Computed values

We ran r²SCAN on the Mo-Fe-Rh-Ni compound MoFeRhNi (I-4m2) and found that its net moment is 0.6 μB/atom.